Computed values

Formula; Symmetry; System; Theory; Computed band gap [eV]
Na4H2O2BrCl; Pm; -3% uniaxial strain along [010], other dimensions held; LDA; 3.56
In₄CN₂O; I4̄2m, #121; -; PBEsol+D3(BJ); 0.00
GaVO₄; Cmcm, #63; -; PBEsol0; 5.42
ordered Sc₀.₅In₀.₅N; Pmmn, #59; uniaxial [001] strain of -1%; mBJ; 2.66
double perovskite NaLa₂TaO₆; -; uniaxial [100] strain of +2%; rev-vdW-DF2; 4.16
InAl₄As₄Sb; R3m, #160; cell parameters taken from InAl₄P₄Sb; HSE06; 1.18
shirokshinite (KNaMg₂Si₄O₁₀F₂); -; uniaxial [100] strain of -4.5%; TASK; 8.38
NbRhPtPd; I4̄m2, #119; cell parameters taken from NbRhPtCu; r2SCAN; 0.00